Computed values

[LDA] ordered InP0.4Sb0.6 in Imm2, orthorhombic, uniaxial strain ∥ [010]: -1%: energy relative to the unstrained cell = 0.685 meV/atom, uniaxial stress, positive in tension = -0.734 GPa
[MS2] TiGeO4 in Cmmm, orthorhombic: calculated band gap = 1.57 eV
[HSE06@PBE] AgCd2AlS4 in Pmn2_1, orthorhombic, (001) biaxial strain, ε = +2%: calculated band gap = 2.59 eV
[PET-MAD-S 1.6 (machine-learned potential)] ordered W0.75Mo0.25Se3 in P4/mmm, tetragonal: bulk modulus = 78 GPa